DFT results

IrAlSi$_{6}$ (R-3, #148) by r²SCAN -> heat of formation -0.17 eV/atom
NaW$_{3}$Te$_{3}$ (P6$_{3}$/m, #176) by r²SCAN+rVV10 -> shear modulus 23 GPa, modulus of elasticity in tension 59 GPa